When monoclinic SnPdSe₄ (space group No. 14) is calculated with rev-vdW-DF2 (remark: doubtful: it relaxed to a cell whose proportions differ from the given one's by over 8%), the polycrystalline shear wave velocity is 1.312 km s⁻¹ and the Debye temperature (elastic) is 152.2 K.
When orthorhombic Ru₃Fe (space group No. 25) is calculated with DFT (PBEsol), the polycrystalline shear wave velocity is 4.084 km s⁻¹ and the Debye temperature (elastic) is 581.1 K.